Ru(EtCp)(dmpd) adsorbed on Ru(10-11) (dmpd: 2,4-dimethylpentadienyl) was studied in rev-vdW-DF2, where its minimum bond length from adsorbed-species carbon to surface ruthenium equals 2.17 angstrom, its length of the longest Ru-C bond within the adsorbed species equals 2.43 angstrom, its maximum C–C bond distance in the adsorbate equals 1.53 angstrom and its d_Ru–H of the adsorbed species equals 1.98 angstrom.